First-principles data

The etch step (*Si)2SiF2 + Br2(g) → (*Si)SiBrF2 + *SiBr (Br2 breaking the Si-Si back bond; once the site has reacted with 1 F2) on Si(100)-(2×1):F with one F per dimer atom (1.18 nm² cell) was studied in r2SCAN+rVV10, where its dipole change Δμ per cell along the outward surface normal (TS minus starting surface) equals -0.18 e Å and its change in outward dipole moment per cell from the initial surface to the adsorbed products equals -0.01 e Å. Within r2SCAN+rVV10, the etch step (*N)2(*NH)SiCl + H2O(g) → (*N)(*NH)SiCl(OH) + *NH (H2O breaking the Si-N back bond (to *N)) on Cl/NH-terminated β-Si3N4(0001) (6.0 Cl/nm², 6.0 NH/nm²) (1.50 nm² cell) is found to have a change in outward dipole moment per cell from the initial surface to the adsorbed products of 0.07 e Å. Within r2SCAN+rVV10, the etch step (*O)SiF3 + HF(g) → *OH + SiF4(g) (HF breaking the last Si-O back bond; once the site has reacted with 2 HF) on low quartz SiO2(10-10) with 7.6 vicinal silanols per square nanometre (1.31 nm² cell) is found to have a dipole moment change Δμz per cell (z pointing out of the surface, after minus before the step, any volatile product removed) of 0.03 e Å. Within r2SCAN+rVV10, the etch step (*Ge)SiI3 + H2O(g) → *GeH + SiI3(OH)(g) (H2O breaking the last Si-Ge back bond) on H-terminated Ge(111) (one H per surface Ge atom) (1.25 nm² cell) is found to have a dipole change Δμ per cell along the outward surface normal (TS minus starting surface) of 0.35 e Å, a Hirshfeld charge at the saddle point on the Ge atom taking part in the reaction of -0.08 e, a Hirshfeld charge at the saddle point on the Si atom taking part in the reaction of 0.26 e, a Hirshfeld charge at the saddle point on the O atom taking part in the reaction of -0.13 e, a Hirshfeld charge at the saddle point on the H atom taking part in the reaction of 0.09 e and a dipole moment change Δμz per cell (z pointing out of the surface, after minus before the step, any volatile product removed) of 0.15 e Å. Within r2SCAN+rVV10, the etch step (*GeCl)(*Si)2SiCl + Cl2(g) → (*Si)2SiCl2 + *GeCl2 (Cl2 breaking the Si-Ge dimer bond) on Si0.5Ge0.5(100)-(2×1), with one Cl on each dimer atom (at the Si that starts bonded to Cl at 2.05, Si at 2.34, Si at 2.36 and Ge at 2.47 Å, whose 2.47 Å bond breaks, 1.22 nm² cell) (remark: a state is metallic, and so sensitive to the k-mesh; one random arrangement of the alloy) is found to have a dipole change Δμ per cell along the outward surface normal (TS minus starting surface) of -0.15 e Å, a Hirshfeld charge at the saddle point on the Ge atom taking part in the reaction of 0.11 e and a Hirshfeld charge at the saddle point on the Si atom taking part in the reaction of 0.11 e. The etch step *Al + *OH + HF(g) + HF(g) → *Al-F + HF(g) + H2O(g) (HF turning OH into H2O, with a second HF as the proton's relay) on Al2O3(1-102) (α phase) with a hydroxylated surface of 4.1 terminal and 4.1 bridging OH per square nanometre (1.22 nm² cell) was studied in r2SCAN+rVV10 (remark: the saddle covers only a later part of the step), where its dipole change Δμ per cell along the outward surface normal (TS minus starting surface) equals -0.17 e Å.